Calculated properties

We ran rev-vdW-DF2 on the band of the O-H stretch of hydrogen-bonded OH bonded to Si (the 2nd highest in wavenumber of 3 such; one mode per cell) at the reacting site after the step O-H* + SiMe3(OMe) → O-SiMe2(OMe)* + CH4 on amorphous SiO2 surface model (OH coverage = 4.1 nm⁻²) (slab model with a cell area of 1.5 nm²) (remark: one small patch, and a learned potential made the glass; the product may have lower forms) and found that its avg. bond length (stretching bonds) is 0.995 Å.